the RPA on two polymorphs (on r2SCAN's orbitals) run on B2 GaNi (space group Pm3̄m, no. 221) finished: energy above the other polymorph in the random phase approximation = 15 meV/atom